{"compound": "BiSbTe4", "space_group": "P2/m", "method": "r2SCAN+rVV10", "formation energy per atom [eV/atom]": -0.08}
{"compound": "monoclinic terbium disulfide", "space_group": "P21/c, monoclinic", "system": "(100) face", "method": "r2SCAN", "surface energy γ [J/m2]": 0.64}
{"compound": "orthorhombic BaCaHfO4", "space_group": "Cmcm, orthorhombic", "method": "HSE06", "V/N [Å³/atom]": 15.0}
{"compound": "tetragonal IrMnPd", "space_group": "P4/nmm, tetragonal", "method": "r2SCAN", "formation energy per atom [eV/atom]": -0.33}
{"compound": "monoclinic Ni5Pt3W4", "space_group": "P2, monoclinic", "method": "r2SCAN", "G-modulus [GPa]": 117, "E-modulus [GPa]": 309}
{"compound": "tetragonal O4PbV", "space_group": "I41/a, tetragonal", "method": "r2SCAN+U", "formation energy per atom [eV/atom]": -1.85}
{"compound": "RbSi3BP4", "space_group": "P21/m", "system": "(001) surface", "method": "r2SCAN+rVV10", "ionization energy (IE) calculated with a semilocal XC functional [eV]": 1.70, "electron affinity at the semilocal level [eV]": -0.09}
{"compound": "tetragonal HPZr", "space_group": "P4/nmm, tetragonal", "method": "r2SCAN", "net spin moment [μB per atom]": 0.00}
{"compound": "rhombohedral F6Li2V", "space_group": "R-3, rhombohedral", "method": "HSE06", "computed direct band gap [eV]": 3.41}
{"compound": "Ti2VCrBC3", "space_group": "Cmcm", "method": "r2SCAN", "G-modulus [GPa]": 212, "E-modulus [GPa]": 501}
{"compound": "Sc2Co2In", "space_group": "P4/mbm", "method": "r2SCAN", "G-modulus [GPa]": 44, "E-modulus [GPa]": 113}
{"compound": "orthorhombic Br2IKSn", "space_group": "Pnma, orthorhombic", "method": "r2SCAN", "formation energy per atom [eV/atom]": -1.20}
{"compound": "tetragonal As4BaTa26W20", "space_group": "P4/mmm, tetragonal", "method": "r2SCAN+rVV10", "net spin moment [μB per atom]": 0.00}
{"compound": "orthorhombic Ge5Sc2TeZr", "space_group": "Pmmn, orthorhombic", "method": "r2SCAN", "bulk elastic modulus [GPa]": 49}
{"compound": "MgPtAl2O6", "space_group": "R3", "system": "(0001) surface", "method": "r2SCAN", "surface energy γ [J/m2]": 1.77}
{"compound": "monoclinic Ga6GdO36Y17", "space_group": "Cm, monoclinic", "system": "(001) face", "method": "r2SCAN", "surface energy γ [J/m2]": 1.45}